SnSi2GeS8 (#3); GGA-PBEsol; computed smallest direct gap: 1.942 eV
Janus SnSSe, +1.5% (0001) biaxial strain, out-of-plane dimension fixed; HSE06@PBE; computed smallest direct gap: 1.682 eV